At the DFT (PBE) level, In2NAs (R3m) (-3% biaxial strain in the (0001) plane) (remark: without LO-TO splitting) shows a highest Γ-point phonon frequency of 457 cm⁻¹.